Calculated properties

With TASK, we obtain for an O vacancy near an interface of the HfO$_{2}$/SiO$_{2}$/Si(001) stack (in a-HfO$_{2}$, 1.1 Å from interface 2, the first SiO$_{2}$–HfO$_{2}$ interface, 3-fold Hf-coordinated site) (remark: one site in one model; one charge is only metastable; not converged with the cell's size; a lower structure may be missing; the same calculation in HSE06 missed its lab check) a (+2/+1) charge transition level above the Si VBM of 1.05 eV.